Simulation summary

compound  space group  method  average Sb BEC [e]  maximum refractive index n over all polarization directions
La2CuSbSe5  Pnma  derived from perturbation theory for the dielectric response (r2SCAN)  5.51  3.74